Simulation summary

a-Al$_{2}$O$_{3}$ slab with 7.2 surface OH per nm², reaction O-H* + Ru(cymene)(chd) → O-Ru(chd)(cymene·H)* (Ru(cymene)(chd) = (1,3-cyclohexadiene)(p-cymene)ruthenium), slab cell with a surface area of 1.11 nm²; optB88-vdW//r2SCAN+rVV10 (remark: r2SCAN+rVV10 missed its lab check on barriers; a lower path may exist; an approximate top, which may be no true saddle; crowded by its periodic images; includes a surface proton's move; one patch of a glass that a learned potential made; the slab has a lower form); ΔE‡ (from the adsorbed state) 1.91 eV
a-SiO$_{2}$ slab with 4.1 surface OH per nm², MoO2Cl2 adsorbed on a full inhibitor layer of hexamethyldisilazane (bound by SiMe3(NHSiMe3) + H* → SiC3H9* + SiC3H11N; 2.8 per nm²), at a gas pressure of 10 Pa, in a 1.45 nm² simulation cell; transition-state theory on HSE06-D3(BJ)//r2SCAN+rVV10 (remark: not checked against measurements; one patch of a glass that a learned potential made; the slab has a lower form; with estimated vibrations); log10 of the equilibrium fractional coverage by the intact molecule at 400 °C, ignoring reactions -9.3